First-principles data

crystal & symmetry & method & enthalpy of formation [eV per atom] \\
\hline
Zn7Se6Te & R3m & MACE-MPA-0 (machine-learned potential) & -0.68 \\